DFT results

| crystal | space group | system | theory | d(Cd–S) of the most stretched bond at tensile strain ε = 0% [Å] | d(Cd–S) of the most stretched bond at tensile strain ε = 1% [Å] | d(Cd–S) of the most stretched bond at tensile strain ε = 2.5% [Å] | d(Cd–S) of the most stretched bond at tensile strain ε = 5% [Å] | d(Cd–S) of the most stretched bond at tensile strain ε = 7.5% [Å] | d(Cd–S) of the most stretched bond at tensile strain ε = 10% [Å] |
|---|---|---|---|---|---|---|---|---|---|
| cadmium sulfide | P6$_{3}$mc | hexagonal wurtzite, tensile loading parallel to [10-10], cell otherwise free to deform | r2SCAN | 2.543 | 2.547 | 2.555 | 2.569 | 2.588 | 2.611 |